| crystal | space group | system | theory | remark | average distance between the defect N and its 3 neighbouring O atoms in a supercell of 100 lattice sites sampled at a single k-point [Å] | total spin moment m$_{spin}$ [Bohr magnetons] |
|---|---|---|---|---|---|---|
| θ-Al2O3 | C2/m | N on O's site next to a vacancy of Al, charge +4, at a 3-fold site of O, Cs symmetry | DFT (r2SCAN) | the structure may be metastable in r2SCAN | 1.251 | 0 |